Calculated properties

DFT-HSE06 gives GeSi₄C₂ in R3m (+1.5% biaxial strain in the (0001) plane) a N(E) within ~0.4 eV of EF of 0.106 states/eV per atom and an average in-plane stress (σxx + σyy)/2 (tensile > 0) of 2.878 GPa.
DFT-r2SCAN predicts that iron nickel silicide (FeNiSi) in P6₃/mmc has a N(E) within ~0.2 eV of EF of 0.749 states/eV per atom, a spin polarisation of the electronic states near the Fermi level of -64.61 % and a max. atomic spin moment ms of 2.659 μ_B.
DFT-PBEsol gives TaMoFe₄ intermetallic in P3̄m1 (remark: doubtful) a N(E) within ~0.4 eV of EF of 1.290 states/eV per atom, a spin polarisation of the electronic states near the Fermi level of 3.74 % and a max. atomic spin moment ms of 1.068 μ_B.
MACE-MPA-0 (machine-learned potential) gives gadolinium sodium sulfide (GdNaS₂) in R3̄m an enthalpy of formation of -1.85 eV/atom.
HSE06+D3 predicts that C₂₄H₁₄N₂O₂Se₂ in P2₁/c has an avg. NN distance at the Se site (2 neighbors) of 1.858 Å.
DFT-PBEsol predicts that sodium vanadium nitride (NaVN₂) in Fd3̄m has a compression modulus of 110 GPa.
SG4 predicts that NiIr₇ intermetallic in I4/mmm has a volume of 13.7 Å³ per atom.
MACE-MPA-0 (machine-learned potential) predicts that gold manganese sulfide (Au₄MnS₄) in I4̄2m has a volume of 21.8 Å³ per atom.